| crystal | space group | theory | result |
|---|---|---|---|
| monoclinic Ge1 Pd8 Sb2 | No. 12 | r²SCAN | interband ε2 (0.5 eV) 69; interband ε2 (0.75 eV) 39; interband ε2 (1 eV) 30; interband ε2 (1.25 eV) 25; interband ε2 (1.5 eV) 23; interband ε2 (2 eV) 16 |
| HfPt2Ag | I4/mmm | r²SCAN | interband ε2 (3 eV) 16; interband ε2 (5 eV) 9.7 |
| tetragonal Pd1 Pt2 | No. 139 | r²SCAN | interband ε2 (3 eV) 11; interband ε2 (5 eV) 4.4 |
| tetragonal Al1 N1 Sc1 Zr2 | No. 123 | r²SCAN | interband ε2 (0.5 eV) 20; interband ε2 (0.75 eV) 21; interband ε2 (1 eV) 22; interband ε2 (1.25 eV) 16; interband ε2 (1.5 eV) 13; interband ε2 (2 eV) 17 |